Calculated properties

## Ba-Pd-Zn compound BaPdZn2 (R3m, #160), point defect Ga_Zn (site 2 of 2), sublattice concentration 1/16
r2SCAN+SOC results
density of states within about 0.4 eV of the Fermi level: 0.521 states/eV per atom

## AgCu2SbSe4 (I-42m, #121), point defect Hg_Ag, sublattice concentration 1/4
LDA results
density of states within about 0.4 eV of the Fermi level: 0.338 states/eV per atom

## molybdenum chromium nitride Mo5Cr3N8 (Pmm2, #25), neutral point defect V_Mo (site 4 of 4), supercell of 32 atoms
r²SCAN results
density of states within about 0.4 eV of the Fermi level: 0.338 states/eV per atom
spin polarisation near the Fermi level: 26.63 %
net spin moment of the cell: 9.698 μB
largest spin moment on one atom: 2.411 μB

## Pt-Ni-Cu compound PtNi2Cu5 (Pbam, #55), point defect Ag_Ni, sublattice concentration 1/8
HSE06 results
density of states within about 0.4 eV of the Fermi level: 0.361 states/eV per atom

## Ta3Co6AsP5 (C2/m, #12), short dopant–dopant distance
HSE06 results
density of states within about 0.4 eV of the Fermi level: 0.367 states/eV per atom

## Ta-Mo-Co-Pt compound TaMoCo5Pt (Amm2, #38), point defect Hf_Ta, sublattice concentration 1/4
BEEF-vdW results
density of states within about 0.4 eV of the Fermi level: 0.893 states/eV per atom
spin polarisation near the Fermi level: -14.60 %
net spin moment of the cell: 8.892 μB
largest spin moment on one atom: 0.648 μB

## Cu-Ga-Al compound Cu2GaAl3 (P-4m2, #115), neutral point defect V_Al (site 2 of 3), supercell of 48 atoms
r2SCAN+SOC results
density of states within about 0.4 eV of the Fermi level: 0.323 states/eV per atom

## ScCuZnAl (F-43m)
r²SCAN results
density of states within about 0.4 eV of the Fermi level: 0.278 states/eV per atom

## strontium zinc aluminum silicide Sr4Zn2AlSi5 (P-6m2, #187), neutral point defect Sr_i, supercell of 36 atoms
PBEsol results
density of states within about 0.4 eV of the Fermi level: 0.383 states/eV per atom

## tantalum boride Ta3B4 (Immm, #71), point defect Br_B (3-fold site), sublattice concentration 1/20
r²SCAN results
density of states within about 0.4 eV of the Fermi level: 0.335 states/eV per atom

## NbPt2 (Immm)
LAK results
density of states within about 0.4 eV of the Fermi level: 0.516 states/eV per atom

## hafnium titanium indium nitride HfTiInN (P-3m1, #164), neutral point defect Ti_In, supercell of 32 atoms
HSE06 results
density of states within about 0.4 eV of the Fermi level: 0.400 states/eV per atom

## β-molybdenum digermanide (I4/mmm, #139), point defect Mn_Ge, sublattice concentration 1/18
r2SCAN+rVV10 results
density of states within about 0.4 eV of the Fermi level: 0.280 states/eV per atom
spin polarisation near the Fermi level: 26.53 %
net spin moment of the cell: 3.607 μB
largest spin moment on one atom: 3.936 μB

## ScTi3 (P63/mmc), Hf substituting for Sc, 1 in 6
r²SCAN results
density of states within about 0.4 eV of the Fermi level: 1.087 states/eV per atom

## PtTe2 (P-3m1), Sn substituting for Te, 5.56% Sn
HSE06 results
density of states within about 0.4 eV of the Fermi level: 0.241 states/eV per atom

## Mo-Fe-Rh compound MoFeRh14 (P4/mmm, #123), point defect Pd_Rh (site 2 of 5), sublattice concentration 1/28
PBEsol results
density of states within about 0.4 eV of the Fermi level: 1.174 states/eV per atom
spin polarisation near the Fermi level: 3.15 %
net spin moment of the cell: 6.254 μB
largest spin moment on one atom: 2.907 μB

## Ta-Co compound Ta2Co (I4/mcm, #140), point defect Si_Co, sublattice concentration 1/8
PBEsol results
density of states within about 0.4 eV of the Fermi level: 0.928 states/eV per atom

## lanthanum gallium antimonide La4GaSb (C2/c, #15)
BLYP results
density of states within about 0.4 eV of the Fermi level: 1.332 states/eV per atom

## Y8Pt3PSe4 (R-3m, #166), point defect Pb_Pt, sublattice concentration 1/6
r2SCAN+SOC results
density of states within about 0.4 eV of the Fermi level: 0.534 states/eV per atom

## vanadium molybdenum phosphide VMoP2 (P-3m1, #164), neutral point defect P_Mo, supercell of 36 atoms
PBEsol results
density of states within about 0.4 eV of the Fermi level: 0.484 states/eV per atom

## In8Si3GeO4 (C2)
r²SCAN results
remark: doubtful: the average over energy may be far from the value at the Fermi level itself, and can even change the other way
density of states within about 0.4 eV of the Fermi level: 0.123 states/eV per atom

## Ta-Cu-Ga compound Ta4CuGa (P4/mcc, #124)
r²SCAN results
density of states within about 0.4 eV of the Fermi level: 0.687 states/eV per atom

## hafnium zirconium iridium antimonide HfZrIr2Sb2 (P-42m, #111)
HSE06 results
density of states within about 0.4 eV of the Fermi level: 0.110 states/eV per atom
energy of mixing from HfIrSb and ZrIrSb in the P-42m structure: -7.352 meV/atom

## Sc-Ir-Pt-Zn compound Sc4IrPt2Zn (R-3m, #166), neutral point defect Pt_Ir, supercell of 32 atoms
r2SCAN+SOC results
density of states within about 0.4 eV of the Fermi level: 0.523 states/eV per atom

## Ta-W compound TaW7 (P-4m2, #115), point defect Nb_Ta, sublattice concentration 1/4
HSE06 results
density of states within about 0.4 eV of the Fermi level: 0.405 states/eV per atom

## sodium rhodium fluoride NaRhF6 (Fm-3m, #225), point defect O_F, O doping level: 16.7%
LDA results
remark: doubtful: the average over energy may be far from the value at the Fermi level itself, and can even change the other way
density of states within about 0.4 eV of the Fermi level: 0.501 states/eV per atom

## calcium copper arsenide CaCu6As2 (P4/mmm, #123)
optPBE-vdW results
density of states within about 0.4 eV of the Fermi level: 0.327 states/eV per atom

## Fe5BrO8 (Pmm2, #25), large pair separation
HSE12s results
remark: doubtful: the run may have ended in a false, metastable or unconverged electronic or spin state
density of states within about 0.4 eV of the Fermi level: 0.002 states/eV per atom
net spin moment of the cell: 34 μB

## rubidium calcium silver fluoride Rb2CaAgF6 (P4/mmm, #123)
N12 results
density of states within about 0.4 eV of the Fermi level: 0.229 states/eV per atom

## 1T-NbS2 (P-3m1), C substituting for S, 2.78% C
r2SCAN+rVV10 results
remark: doubtful: the cells may differ in a second way, such as a distortion that only some of them made, so their differences needn't come from the stated change
density of states within about 0.4 eV of the Fermi level: 0.453 states/eV per atom

## TiPd6Bi (P4/mmm), neutral Bi vacancy, 32-atom cell
HSE06 results
density of states within about 0.4 eV of the Fermi level: 0.316 states/eV per atom

## TaVSi (Pnma), Ga substituting for Si, 1 in 8
r²SCAN results
density of states within about 0.4 eV of the Fermi level: 0.384 states/eV per atom